r²SCAN predicts that CrRu5 [Cm] has a volume dependence of the magnetic moment, ∂ln m/∂ln V of 3.70 and a bulk modulus (K) of 280 GPa.